DFT results

Calculations on a C atom (bonded to 2 H and 2 C; one of 4 alike) of intact adsorbed HexSH on hydroxylated monoclinic ZrO$_{2}$($\bar{1}$11) surface (4.5 bridging OH/nm²) (coverage 0.75 per nm²) with r2SCAN+rVV10 (remark: at best metastable, as a reacted form is lower) yield a r(C-H) of 1.10 angstrom, a min. C-C bond distance of 1.52 angstrom, a longest C–C bond of 1.53 angstrom and a height z (z = 0 at the top heavy atom of the adsorbate-free surface) of 2.9 angstrom.